Simulation summary

crystal & space group & system & method & remark & result \\
\hline
porous organosilicate glass (SiCOH) with a CH3:Si ratio of 2:3 (Si₂₇C₁₈O₄₅H₅₄ model) & - & one H2O molecule, energetically preferred site in one glass model, centered 2.43 Å from the nearest atom of the unperturbed network, closest approach H–O at 1.93 Å & r²SCAN+rVV10 & not checked against measurements; the glass is a bond-switching model & solution energy (from the free gas, negative if bound) -0.53 eV; zero-point correction to the solution energy 0.09 eV \\
OSG network (SiCOH) of composition Si₂₂C₂₂O₃₃H₆₆ with as many CH3 groups as silicon atoms & - & one Ne atom, energetically preferred site in one glass model, centered 2.6 Å from the nearest atom of the unperturbed network, closest approach Ne–H at 2.62 Å & PBE0-D3(BJ) on r²SCAN+rVV10 geometries & not checked against measurements; the glass is a bond-switching model & solution energy (from the free gas, negative if bound) -0.07 eV \\
TiTaN₂ & I4₁/amd & Co in an interstitial position, ordered alloy & r²SCAN & not checked against measurements & solution energy (against bulk Co) 5.49 eV \\
hydrogenated amorphous silicon carbon nitride (SiCN:H) with 21 at.% H (model composition Si₄₆N₃₂C₂₆H₂₈) & - & one HF molecule, energetically preferred site in one glass model, centered 2.22 Å from the nearest atom of the unperturbed network, closest approach H–N at 1.60 Å & PBE0-D3(BJ) on r²SCAN+rVV10 geometries & not checked against measurements; the glass is a bond-switching model; for the intact gas, which may also react with the glass & solution energy (from the free gas, negative if bound) -0.71 eV \\